EtOH adsorbed on 4H-SiC(0001), with one OH on each top Si atom, undissociated, 1.02 molecules/nm²
functional: r²SCAN+rVV10
remark: an idealized termination
shortest hydrogen bond donated by surface O-H groups, H···O distance: 1.61 Å
largest change in O–H bond distance upon adsorption: 0.018 Å

HNCO adsorbed on the hydroxylated α-Al2O3 (0001) surface (15.3 bridging OH nm⁻²), undissociated, 0.73 molecules/nm²
functional: r²SCAN+rVV10
N-H(ads)···O hydrogen bond length (shortest, H···O): 1.55 Å
largest change in N–H bond distance upon adsorption: 0.067 Å
largest change in C–O bond distance upon adsorption: 0.008 Å
largest change in C–N bond distance upon adsorption: -0.004 Å

BuPO3H2 adsorbed on amorphous SiO2 with 2.1 OSiMe3 and 2.1 OH per nm², undissociated, 0.69 molecules/nm²
functional: r²SCAN+rVV10
remark: one small patch, and a learned potential made the glass; the surface is metastable, as it has a lower form
shortest hydrogen bond donated by surface O-H groups, H···O distance: 1.56 Å
largest change in O–H bond distance upon adsorption: 0.035 Å
largest change in P–O bond distance upon adsorption: -0.028 Å

Hf(OtBu)4 adsorbed on hydroxylated anatase TiO2(001), with 4.7 terminal OH per nm², undissociated, 0.39 molecules/nm²
functional: r²SCAN+rVV10
remark: the real surface's reconstruction is left out; at best metastable, as a reacted form is lower in r2SCAN+rVV10
shortest hydrogen bond donated by surface O-H groups, H···O distance: 1.64 Å
largest change in Hf–O bond distance upon adsorption: 0.067 Å
largest change in C–O bond distance upon adsorption: 0.048 Å

iPrOH adsorbed on hydroxylated rutile SnO2(110), with 4.7 terminal OH and 4.7 bridging OH per nm², undissociated, 0.78 molecules/nm²
functional: r²SCAN+rVV10
shortest hydrogen bond donated by surface O-H groups, H···O distance: 1.65 Å
largest change in O–H bond distance upon adsorption: 0.021 Å

BuNH2 adsorbed on TiN(111), with a full layer of NH in the places of the next N, coverage 1.08 per nm², intact
functional: r²SCAN+rVV10
remark: an idealized termination
shortest hydrogen bond donated by surface N-H groups, H···N distance: 2.35 Å

SiMe3(NMe2) adsorbed on hydroxylated β-Ga2O3(010), with 5.8 terminal OH and 5.8 bridging OH per nm², undissociated, 0.73 molecules/nm²
functional: r²SCAN+rVV10
shortest donor-H-to-acceptor distance in O-H···N hydrogen bonds from the surface: 1.72 Å
largest change in Si–N bond distance upon adsorption: 0.031 Å
largest change in C–N bond distance upon adsorption: 0.014 Å

HF on a fluorinated rutile GeO2(110) slab with 5.6 terminal and 5.6 bridging F per square nanometre, undissociated, 0.93 molecules/nm²
functional: r²SCAN+rVV10
shortest hydrogen bond (F-H···F), adsorbate H to acceptor: 1.87 Å
largest change in F–H bond distance upon adsorption: 0.009 Å

SiH3(NMe2) adsorbed on β-Si3N4(0001) with 6.0 OH and 6.0 NH per nm², undissociated, 0.67 molecules/nm²
functional: r²SCAN+rVV10
remark: the surface is metastable, as it has a lower form
shortest donor-H-to-acceptor distance in O-H···N hydrogen bonds from the surface: 1.64 Å
largest change in Si–N bond distance upon adsorption: 0.034 Å
largest change in C–N bond distance upon adsorption: 0.020 Å

NMe3 adsorbed on Si(100)-(2×1), with one OH and one H on each dimer, and every OH on the same side of the row, undissociated, 0.85 molecules/nm²
functional: r²SCAN+rVV10
shortest donor-H-to-acceptor distance in O-H···N hydrogen bonds from the surface: 1.56 Å
largest change in C–N bond distance upon adsorption: 0.013 Å

HF adsorbed on GaN(10-10) with one OH on each top Ga and one H on each top N, undissociated, 1.01 molecules/nm²
functional: r²SCAN+rVV10
F-H(ads)···O hydrogen bond length (shortest, H···O): 1.31 Å
largest change in F–H bond distance upon adsorption: 0.127 Å